DFT results

## MeOH adsorbed on bare cubic TaN(100), distorted, intact molecule, surface coverage 0.65 nm^-2
r2SCAN+rVV10 results
remark: the thin slab distorts; the surface is metastable, as it has a lower form
shortest interfacial O-Ta bond, adsorbate O to substrate Ta: 2.23 Å
largest change in d(C–O) from the free to the adsorbed molecule: 0.019 Å
largest change in d(O–H) from the free to the adsorbed molecule: 0.018 Å
largest change in d(C–H) from the free to the adsorbed molecule: -0.007 Å